* monoclinic MgAl2SeS3 in Cm: SCAN (remark: doubtful: it includes the strain energy of another functional's geometry) mixing enthalpy with respect to I-42m MgAl2Se4 and I-42m MgAl2S4 3.856 meV atom⁻¹